deposition of solid Ru from gaseous RuO₄ and N₂H₄ by RuO₄ + 8 N₂H₄ → Ru + 12 H₂ + 8 N₂ + 4 H₂O, with all other species gaseous / rev-vdW-DF2 (remark: this method missed its lab check, putting depositions too far uphill) / electronic energy change of the reaction, ΔE -8.09 eV / Gibbs reaction energy at 200 °C, all gases at 1 bar each -20.48 eV / Gibbs reaction energy at 300 °C, all gases at 1 bar each -22.40 eV / Gibbs reaction energy at 400 °C, all gases at 1 bar each -24.38 eV
deposition of solid Mo from gaseous Mo(PF₃)₆ and HCOOH by Mo(PF₃)₆ + 18 HCOOH → Mo + 18 CO₂ + 6 PH₃ + 18 HF, with all other species gaseous / optB88-vdW//rev-vdW-DF2 (remark: this method missed its lab check, putting depositions too far uphill) / electronic energy change of the reaction, ΔE 11.79 eV / Gibbs reaction energy at 200 °C, all gases at 1 bar each -5.42 eV / Gibbs reaction energy at 300 °C, all gases at 1 bar each -8.53 eV / Gibbs reaction energy at 400 °C, all gases at 1 bar each -11.65 eV
reaction RhF6(g) + 2 NH3(g) → Rh(s) + N2(g) + 6 HF(g) / r2SCAN+rVV10//rev-vdW-DF2 (remark: this method missed its lab check, putting depositions too far uphill) / electronic energy change of the reaction, ΔE -5.31 eV / Gibbs reaction energy at 200 °C, all gases at 1 bar each -8.22 eV / Gibbs reaction energy at 300 °C, all gases at 1 bar each -8.77 eV / Gibbs reaction energy at 400 °C, all gases at 1 bar each -9.33 eV